First-principles data

* Ba1 Mo1 O6 Se1 [P2_1/c]: r2SCAN K/μ 2.10, speed of longitudinal sound waves 4.32 km/s, transverse wave speed cT 2.33 km/s, Debye velocity 2.60 km/s, Debye temperature (ΘD) 315 K, glass limit of κ_lat 0.83 W/(m·K)
* Ca2 Ir2 Si1 [C2/c]: r2SCAN (remark: metallic, and in good metals electrons carry most of the heat) K/μ 2.43, speed of longitudinal sound waves 4.50 km/s, transverse wave speed cT 2.32 km/s, Debye velocity 2.60 km/s, Debye temperature (ΘD) 284 K, glass limit of κ_lat 0.69 W/(m·K)
* Ba2Pd6InP [R-3m]: r2SCAN (remark: metallic, and in good metals electrons carry most of the heat) K/μ 3.75, speed of longitudinal sound waves 3.77 km/s, transverse wave speed cT 1.67 km/s, Debye velocity 1.89 km/s, Debye temperature (ΘD) 199 K, glass limit of κ_lat 0.50 W/(m·K)
* In2 S1 Se3 Zn1 [P1]: r²SCAN+rVV10 K/μ 1.93, speed of longitudinal sound waves 3.59 km/s, transverse wave speed cT 1.99 km/s, Debye velocity 2.21 km/s, Debye temperature (ΘD) 223 K, glass limit of κ_lat 0.48 W/(m·K)
* Sc4C2F3 [P-3m1]: r²SCAN+rVV10 (remark: metallic, and in good metals electrons carry most of the heat) K/μ 1.66, speed of longitudinal sound waves 6.02 km/s, transverse wave speed cT 3.48 km/s, Debye velocity 3.87 km/s, Debye temperature (ΘD) 491 K, glass limit of κ_lat 1.3 W/(m·K)
* Fe2 Ge4 La1 Y1 [Pm]: r2SCAN (remark: metallic, and in good metals electrons carry most of the heat) K/μ 2.01, speed of longitudinal sound waves 4.64 km/s, transverse wave speed cT 2.54 km/s, Debye velocity 2.83 km/s, Debye temperature (ΘD) 315 K, glass limit of κ_lat 0.75 W/(m·K)
* Cu1 Sb1 Zn1 [F-43m]: r2SCAN (remark: metallic, and in good metals electrons carry most of the heat) K/μ 3.08, speed of longitudinal sound waves 4.08 km/s, transverse wave speed cT 1.94 km/s, Debye velocity 2.18 km/s, Debye temperature (ΘD) 246 K, glass limit of κ_lat 0.63 W/(m·K)
* O13 Sr2 Ti6 [C2/m]: r²SCAN+U K/μ 2.16, speed of longitudinal sound waves 7.12 km/s, transverse wave speed cT 3.81 km/s, Debye velocity 4.26 km/s, Debye temperature (ΘD) 547 K, glass limit of κ_lat 1.5 W/(m·K)